DFT results

Q: What does HSE06 give for monoclinic La1 Te6 Y3 (space group P2₁/m)?
A: The calculated direct gap E_g^dir is 0.82 eV, the calculated band gap in the presence of spin-orbit coupling is 0.63 eV and the calculated minimum vertical band gap in the presence of SOC is 0.63 eV.

Task: estimate the r²SCAN+U+rVV10 result for rhombohedral Br6 Ca1 Cs2 V1 (space group R3̄m).
Answer: calculated direct gap E_g^dir 3.10 eV

Q: What does HSE06 give for tetragonal Fe1 O4 Sn1 Zn1 (space group P4₁22)?
A: The calculated direct gap E_g^dir is 1.13 eV and the calculated band gap in the presence of spin-orbit coupling is 1.13 eV.

Q: What does GW (G₀W₀@r²SCAN) give for rhombohedral Nb2 O8 Sr3 (space group R3̄m)?
A: The calculated direct gap E_g^dir is 6.50 eV, the quasiparticle residue at the top of the valence band is 0.77, the quasiparticle residue at the bottom of the conduction band is 0.85, the calculated band gap in the presence of spin-orbit coupling is 6.47 eV and the calculated minimum vertical band gap in the presence of SOC is 6.50 eV.

Task: estimate the HSE06 result for monoclinic Pt1 S7 Ta2 (space group C2/m).
Answer: calculated direct gap E_g^dir 0.34 eV, calculated band gap in the presence of spin-orbit coupling 0.14 eV and calculated minimum vertical band gap in the presence of SOC 0.32 eV

Task: estimate the r²SCAN+U+rVV10 result for monoclinic Cl6 Li1 Rb2 Ti1 (space group C2/m).
Answer: calculated direct gap E_g^dir 1.82 eV

Task: estimate the r2SCAN result for Ba2HoTaO6 (space group Fm-3m) (remark: 4f levels left out).
Answer: calculated direct gap E_g^dir 4.01 eV, calculated band gap in the presence of spin-orbit coupling 3.90 eV and calculated minimum vertical band gap in the presence of SOC 3.90 eV

Task: estimate the HSE06 result for triclinic C₁₃H₁₇NO₃SSe₂ (space group P1̄).
Answer: calculated direct gap E_g^dir 2.67 eV and calculated band gap in the presence of spin-orbit coupling 2.66 eV

Q: What does HSE06 give for tetragonal C₈H₄CuN₄NiS₄ (space group P4₂/mmc)?
A: The calculated direct gap E_g^dir is 1.49 eV.

Task: estimate the HSE06 result for monoclinic F8 O1 Re2 (space group C2/m).
Answer: calculated direct gap E_g^dir 1.02 eV, calculated band gap in the presence of spin-orbit coupling 0.97 eV and calculated minimum vertical band gap in the presence of SOC 0.97 eV

Q: What does HSE06 give for monoclinic Br6 Cs1 Cu1 Te1 (space group C2)?
A: The calculated direct gap E_g^dir is 2.26 eV, the calculated band gap in the presence of spin-orbit coupling is 1.95 eV and the calculated minimum vertical band gap in the presence of SOC is 2.00 eV.

Q: What does HSE06 give for tetragonal F4 Na1 Tl1 (space group P4/mmm)?
A: The calculated direct gap E_g^dir is 4.11 eV, the calculated band gap in the presence of spin-orbit coupling is 3.95 eV and the calculated minimum vertical band gap in the presence of SOC is 4.05 eV.

Task: estimate the HSE06 result for monoclinic Br1 Cl4 K1 V1 (space group C2/m).
Answer: calculated direct gap E_g^dir 2.35 eV

Task: estimate the HSE06 result for NaPbF3 (space group R3c).
Answer: calculated direct gap E_g^dir 5.78 eV, calculated band gap in the presence of spin-orbit coupling 5.39 eV and calculated minimum vertical band gap in the presence of SOC 5.44 eV

Task: estimate the HSE06 result for rhombohedral Mn5 O8 (space group R3̄m).
Answer: calculated direct gap E_g^dir 1.92 eV

Task: estimate the r²SCAN+rVV10 result for orthorhombic C2 I3 N2 Rb1 (space group Pmmn).
Answer: calculated direct gap E_g^dir 3.63 eV and calculated band gap in the presence of spin-orbit coupling 3.18 eV